First-principles data

LDA+U predicts that Zn5NiV4O16 (space group C2/m) has a max. atomic spin moment m$_s$ of 1.692 Bohr magnetons.
mBJ predicts that Co2 Ga1 Li1 Se4 (space group #121) has a max. atomic spin moment m$_s$ of 2.543 Bohr magnetons.
vdW-DF-cx predicts that Cl5 Cr1 Li2 O1 (space group #8) has a max. atomic spin moment m$_s$ of 1.025 Bohr magnetons.
HSE06 gives Mn2 S6 Ti1 (space group #164) a max. atomic spin moment m$_s$ of 3.418 Bohr magnetons.
r²SCAN+D4 gives CuC$_4$N$_2$H$_4$Cl$_2$ (space group #12) a max. atomic spin moment m$_s$ of 0.608 Bohr magnetons.
HSE06 predicts that Ac1 Cu1 O6 Se1 (space group #149) (remark: doubtful: two programs disagree under PBEsol) has a max. atomic spin moment m$_s$ of 1.086 Bohr magnetons.
AM05 predicts that Ir1 Ni1 Sn1 Ti1 (space group #119) (using the TiIrRhSn cell parameters) has a max. atomic spin moment m$_s$ of 0.401 Bohr magnetons.
PBEsol predicts that F6 Mn1 Ti1 (space group #225) (+2% [111] uniaxial strain) has a max. atomic spin moment m$_s$ of 4.309 Bohr magnetons, an energy relative to the unstrained structure of 0.804 meV/atom and a uniaxial stress (tension positive) of 0.854 GPa.
r2SCAN gives Mg1 O3 V1 (space group #63) (-3% [001] uniaxial strain) a max. atomic spin moment m$_s$ of 0.787 Bohr magnetons, an energy relative to the unstrained structure of 8.365 meV/atom and a uniaxial stress (tension positive) of -6.455 GPa.
r2SCAN predicts that Cs2 F5 Mo1 (space group #123) (+1.5% biaxial strain parallel to (001)) (remark: not the ground state) has a max. atomic spin moment m$_s$ of 1.951 Bohr magnetons, an energy relative to the unstrained structure of 1.160 meV/atom and a mean in-plane stress σ$_∥$ (positive = tensile) of 0.526 GPa.
PBEsol+SOC predicts that Er1 Fe2 Si2 (space group #139) has a max. atomic spin moment m$_s$ of 2.444 Bohr magnetons and a largest magnitude of the atomic orbital moment μ$_L$ of 3.306 Bohr magnetons.
r2SCAN gives Co3 Nb2 O8 (space group #2) a max. atomic spin moment m$_s$ of 2.619 Bohr magnetons.
HSE06 predicts that Mg4MnSe2Te3 (space group Imm2) (remark: not the ground state) has a max. atomic spin moment m$_s$ of 4.657 Bohr magnetons.
rev-vdW-DF2 predicts that Sr3MgCo2O6 (space group C2) (remark: not the ground state) has a max. atomic spin moment m$_s$ of 2.394 Bohr magnetons.
PBEsol predicts that Na2RuI6 (space group R-3) has a max. atomic spin moment m$_s$ of 1.347 Bohr magnetons.
HISS gives Br5 Fr2 Mo1 O1 (space group #107) (using the Fr$_2$MoOCl$_5$ cell parameters) a max. atomic spin moment m$_s$ of 0.490 Bohr magnetons.
MS-PBEl predicts that F6 Ni1 Sn1 (space group #148) has a max. atomic spin moment m$_s$ of 1.785 Bohr magnetons.
MS0 gives As2 Cu3 O8 (space group #2) (remark: not the ground state) a max. atomic spin moment m$_s$ of 0.746 Bohr magnetons.
SCAN+rVV10 gives MnO (space group Cmc21) a max. atomic spin moment m$_s$ of 4.253 Bohr magnetons. When MnO (Fm-3m) is measured, the ordered moment is 4.58 μB (for Mn).
vdW-DF-cx predicts that Sr2LuFeO6 (space group Fm-3m) (remark: not the ground state) has a max. atomic spin moment m$_s$ of 2.321 Bohr magnetons.
LAK gives Br6 Ni1 Pt1 (space group #148) (remark: not the ground state) a max. atomic spin moment m$_s$ of 1.509 Bohr magnetons.
r²SCAN+D3(BJ) predicts that CaMgVI6 (space group P312) (+2% biaxial strain in the (0001) plane) has a max. atomic spin moment m$_s$ of 2.803 Bohr magnetons, an energy relative to the unstrained structure of 4.635 meV/atom and a mean in-plane stress σ$_∥$ (positive = tensile) of 1.004 GPa.
Hartree-Fock gives alpha-O (at p = 1.5 GPa) a max. atomic spin moment m$_s$ of 0.732 Bohr magnetons.
HSE06 predicts that Co1 Cu2 Hf1 Se4 (space group #121) has a max. atomic spin moment m$_s$ of 2.479 Bohr magnetons.